DFT results

* low-density amorphous InGaZnO4 (4.75 g/cm³), O atom (bonded to 2 In and 1 Ga; 2.99 Å from the defect) at an O vacancy (charge +2; the missing O was bonded to 1 In, 1 Ga and 1 Zn; nearest metals In at 2.4 Å, Zn at 2.5 Å, Ga at 3.0 Å, Ga at 3.4 Å and Zn at 3.8 Å): HSE06 on r2SCAN geometries (remark: such values missed their lab check; a learned potential made the glass; includes a lasting rearrangement of the glass) ¹⁷O QCC (C_Q) 5.17 MHz